Task: estimate the r2SCAN meta-GGA result for a Ga atom (bonded to 4 O; 3.75 Å from the defect) at an O vacancy holding one H (charge -1; as H on metal; the missing O was bonded to 3 In and 1 Ga; nearest metals Ga at 2.0 Å, Ga at 2.2 Å, In at 2.3 Å, In at 2.3 Å and In at 2.9 Å) in amorphous form of InGaZnO₄ (remark: such values missed their lab check; a learned potential made the glass; metals trap two of the electrons, and in HSE06 such forms are almost never as stable as charge +1; includes a lasting rearrangement of the glass).
Answer: C_Q(⁷¹Ga) 15.0 MHz and asymmetry parameter of the nuclear quadrupole interaction 0.53